Simulation summary

Compound	Case	Functional	Remark	Result
N2O adsorbed on clean Si(100)-(2×2), primitive cell, buckled dimers	coverage 0.85 per nm², reacted: split into N2 (unbound) and O (on Si), 1 N-O bond opened	HSE06-D3//r2SCAN+rVV10	the same calculation in r2SCAN+rVV10 missed its lab check; other products may be lower	reactive adsorption energy from the gas (negative if exothermic) -4.30 eV
PhSH adsorbed on Ru(0001), with a full layer of H in fcc hollows	coverage 0.99 per nm², intact	r2SCAN+rVV10	-	shortest nonbonded distance from adsorbate S to surface Ru 3.59 Å
α-cristobalite SiO2(101) with 4.9 single Si-OH groups per nm²	reaction O-Zr(C5H5)(NMe2)2* → O-ZrH(C5H5)(NMe2)* + MeN=CH2 (β-hydride elimination; following O-H* + ZrCp(NMe2)3 → O-Zr(C5H5)(NMe2)2* + HNMe2; the grafted Zr is bonded to one O of the surface), 1.63 nm² simulation cell	r2SCAN+rVV10	-	Zr-H distance at the transition state (a bond that the reaction forms) 1.88 Å; C-H distance at the transition state (a bond that the reaction breaks) 2.10 Å; Zr-N distance at the transition state (a bond that the reaction breaks) 3.09 Å; lower bound on the transition state's imaginary frequency 44 cm-1
gaseous SrF2	name: strontium difluoride	binary-encounter-Bethe (BEB) theory on Hartree-Fock orbitals with an ωB97M-V threshold	not checked against measurements	electron-impact ionization rate coefficient (Maxwellian electrons, kT = 2 eV) 9.1e-17 m³/s; electron-impact ionization rate coefficient (Maxwellian electrons, kT = 3 eV) 8.9e-16 m³/s; electron-impact ionization rate coefficient (Maxwellian electrons, kT = 5 eV) 6.5e-15 m³/s; electron-impact ionization rate coefficient (Maxwellian electrons, kT = 10 eV) 3.5e-14 m³/s